DFT results

Within optB86b-vdW, a bilayer of BiTeI (Te-Bi-I from the bottom) in AbC CaB stacking (anion positions in capital letters, lowest atomic plane first) (remark: not checked against measurements) is found to have an electrostatic potential difference (vacuum above minus vacuum below) of -716.6 mV.
ZrSSe over ZrS$_2$ (Se, Zr and S planes from the bottom up) at the AbC AbC/AbC BcA midpoint stacking (site order bottom to top, uppercase = anion, coherently strained layers) was studied in rev-vdW-DF2 (remark: not checked against measurements), where its electrostatic potential difference (vacuum above minus vacuum below) equals 49.1 mV.
a parallel bilayer of CdCl2 on GaSe in AbbA AbC stacking (site order bottom to top, uppercase = anion, coherently strained layers) was studied in rev-vdW-DF2 (remark: not checked against measurements), where its electrostatic potential difference (vacuum above minus vacuum below) equals 4.7 mV.
Within optB86b-vdW, an antiparallel bilayer of H-WTe2 on GaS in AbbA CbC stacking (site order bottom to top, uppercase = anion, coherently strained layers) (remark: not checked against measurements) is found to have an electrostatic potential difference (vacuum above minus vacuum below) of 14.2 mV, an interlayer shear mode of rigid layers of 12.5 cm⁻¹ and a wavenumber of the rigid-layer breathing mode of 24.7 cm⁻¹.
a bilayer of α-In2Se3-type Ga2Te3 (fourfold side down) in AbBcA BaAcB stacking (anion positions in capital letters, lowest atomic plane first) was studied in rev-vdW-DF2 (remark: not checked against measurements; rough, as the gap is nearly or fully closed; a layer's own planes slip at some shifts, so it may keep its form only by symmetry), where its electrostatic potential difference (vacuum above minus vacuum below) equals -838.6 mV, its interlayer shear mode of rigid layers equals 11.5 cm⁻¹ and its wavenumber of the rigid-layer breathing mode equals 19.9 cm⁻¹.
a bilayer of GaSe-type GaInTe2 (Te-Ga-In-Te from the bottom) on GaSe-type GaInTe2 (Te-In-Ga-Te from the bottom) in AbbA BccB stacking (sites lettered from the bottom, anions in capitals) was studied in HSE06-D3(BJ) on r²SCAN+rVV10 geometries (remark: not checked against measurements), where its electrostatic potential difference (vacuum above minus vacuum below) equals -43.8 mV.
a bilayer of HfSSe (S-Hf-Se from the bottom) on GaSe in AbbA AbC stacking (site order bottom to top, uppercase = anion, coherently strained layers) was studied in rev-vdW-DF2 (remark: not checked against measurements), where its electrostatic potential difference (vacuum above minus vacuum below) equals -160.7 mV.
a parallel bilayer of GaSe-type AlSe on GaSe in AbbA AbbA stacking (site order bottom to top, uppercase = anion, coherently strained layers) was studied in rev-vdW-DF2 (remark: not checked against measurements), where its electrostatic potential difference (vacuum above minus vacuum below) equals 19.4 mV.